compound, system, functional, remark, result
oxygen vacancy in amorphous tin–zinc oxide (Sn:Zn atomic ratio 2:1), mean value over the sites, r²SCAN + transition-state theory, a learned potential made the glass; not checked against measurements, "order of magnitude (log10) of the per-second rate of the vacancy's lowest-barrier move at 100 °C, charge state +2 5.1; order of magnitude (log10) of the per-second rate of the vacancy's lowest-barrier move at 250 °C, charge state +2 7.4; order of magnitude (log10) of the per-second rate of the vacancy's lowest-barrier move at 400 °C, charge state +2 8.8"
O vacancy holding one H in amorphous In-Sn oxide (In:Sn = 9:1), mean value over the sites, HSE06 + transition-state theory with r²SCAN prefactors, a learned potential made the glass; not checked against measurements; in r2SCAN it would probably ionise first at most sites, "log₁₀ Γ (Γ in s⁻¹), minimum-barrier H hop between metal sites, charge +1, T = 100 °C -5.9; log₁₀ Γ (Γ in s⁻¹), minimum-barrier H hop between metal sites, charge +1, T = 250 °C -0.5; log₁₀ Γ (Γ in s⁻¹), minimum-barrier H hop between metal sites, charge +1, T = 400 °C 2.5"
amorphous indium zinc oxide (In:Zn = 1:3 in atomic ratio) with interstitial chlorine, mean value over the sites, HSE06 + transition-state theory with r²SCAN prefactors, a learned potential made the glass; not checked against measurements; a lower hop is often missed; one hop doesn't show how mobile it is, "log10(rate/s⁻¹) of the lowest-barrier Cl hop to a new site, q = -1, T = 100 °C -5.0; log10(rate/s⁻¹) of the lowest-barrier Cl hop to a new site, q = -1, T = 250 °C 0.0; log10(rate/s⁻¹) of the lowest-barrier Cl hop to a new site, q = -1, T = 400 °C 2.8"
O interstitial in amorphous In2O3, mean value over the sites, HSE06 + transition-state theory with r²SCAN prefactors, a learned potential made the glass; not checked against measurements; it may sooner change its charge at most sites; a lower hop is often missed, "log10 Γ for the lowest-barrier hop of the O–O bond onto a different pair of O, Γ in s⁻¹, q = 0, 100 °C -5.2; log10 Γ for the lowest-barrier hop of the O–O bond onto a different pair of O, Γ in s⁻¹, q = 0, 250 °C 0.0; log10 Γ for the lowest-barrier hop of the O–O bond onto a different pair of O, Γ in s⁻¹, q = 0, 400 °C 2.9"
"low-density a-InGaZnO4 containing one V_O, ρ = 4.75 g cm⁻³", mean value over the sites, HSE06 (relaxed in HSE06) + transition-state theory with r²SCAN prefactors, a learned potential made the glass; not checked against measurements, "order of magnitude (log10) of the per-second rate of the vacancy's lowest-barrier move at 100 °C, charge state +2 2.7; order of magnitude (log10) of the per-second rate of the vacancy's lowest-barrier move at 250 °C, charge state +2 5.6; order of magnitude (log10) of the per-second rate of the vacancy's lowest-barrier move at 400 °C, charge state +2 7.2"
H_O (one H on an O site) in amorphous In-Si-Zn oxide with In:Si:Zn = 3:1:2, mean value over the sites, HISS + transition-state theory with r²SCAN prefactors, a learned potential made the glass; not checked against measurements, "log10(k/s⁻¹) for the lowest-barrier M–H → hydroxyl conversion at 100 °C, q = +1 -3.3; log10(k/s⁻¹) for the lowest-barrier M–H → hydroxyl conversion at 250 °C, q = +1 1.4; log10(k/s⁻¹) for the lowest-barrier M–H → hydroxyl conversion at 400 °C, q = +1 4.1"
O2 interstitial in amorphous In-Ga oxide with a cation ratio of In:Ga = 1:1, void-adjacent site average, HSE06 (relaxed in HSE06) + transition-state theory with r²SCAN prefactors, a learned potential made the glass; not checked against measurements; only 4 of 8 sites gave a value; it may sooner change its charge at most sites; a lower hop is often missed; one hop doesn't show how mobile it is, "log10 of the lowest-barrier hop rate per second for O2 migration, charge 0, at 100 °C -22.2; log10 of the lowest-barrier hop rate per second for O2 migration, charge 0, at 250 °C -12.3; log10 of the lowest-barrier hop rate per second for O2 migration, charge 0, at 400 °C -6.9"
amorphous gallium zinc oxide (Ga:Zn = 1:1 in atomic ratio) with interstitial hydrogen, mean value over the sites, DD-PBE0 + transition-state theory with r²SCAN prefactors, a learned potential made the glass; not checked against measurements; in r2SCAN it would probably ionise first at some sites; a larger cell would probably lower r2SCAN's barrier at some sites, "log10(k/s⁻¹) for the lowest-barrier M–H → hydroxyl conversion at 250 °C, q = -1 -0.1"
amorphous indium tin oxide (In:Sn = 5:1 in atomic ratio) with interstitial hydrogen, mean value over the sites, HISS + transition-state theory with r²SCAN prefactors, a learned potential made the glass; not checked against measurements; in r2SCAN it would probably ionise first at most sites; a larger cell would probably lower r2SCAN's barrier at some sites, "log₁₀ Γ (Γ in s⁻¹), minimum-barrier H hop between metal sites, charge -1, T = 100 °C 0.9; log₁₀ Γ (Γ in s⁻¹), minimum-barrier H hop between metal sites, charge -1, T = 250 °C 4.5; log₁₀ Γ (Γ in s⁻¹), minimum-barrier H hop between metal sites, charge -1, T = 400 °C 6.6"
interstitial oxygen in amorphous indium gallium zinc oxide (In:Ga:Zn = 1:1:4), mean value over the sites, HSE06 (relaxed in HSE06) + transition-state theory with r²SCAN prefactors, a learned potential made the glass; not checked against measurements; it may sooner change its charge at most sites; a lower hop is often missed, "log10 Γ for the lowest-barrier hop of the O–O bond onto a different pair of O, Γ in s⁻¹, q = 0, 100 °C -5.4; log10 Γ for the lowest-barrier hop of the O–O bond onto a different pair of O, Γ in s⁻¹, q = 0, 250 °C -0.1; log10 Γ for the lowest-barrier hop of the O–O bond onto a different pair of O, Γ in s⁻¹, q = 0, 400 °C 2.9"
interstitial hydrogen in amorphous indium hafnium zinc oxide (In:Hf:Zn = 3:1:2), mean value over the sites, r²SCAN + transition-state theory, a learned potential made the glass; not checked against measurements; in r2SCAN it would probably ionise first at some sites, "log10(k/s⁻¹) for the lowest-barrier M–H → hydroxyl conversion at 100 °C, q = -1 0.1; log10(k/s⁻¹) for the lowest-barrier M–H → hydroxyl conversion at 250 °C, q = -1 3.8; log10(k/s⁻¹) for the lowest-barrier M–H → hydroxyl conversion at 400 °C, q = -1 5.9"
amorphous indium magnesium oxide (In:Mg = 5:1 in atomic ratio) with interstitial hydrogen, mean value over the sites, HISS + transition-state theory with r²SCAN prefactors, "a learned potential made the glass; not checked against measurements; leaves out hops that are too fast for the theory, which lowers the mean", "log10 proton-transfer rate constant (s⁻¹) at 400 °C, O–H···O → O···H–O, lowest-barrier hop, q = +1 8.4"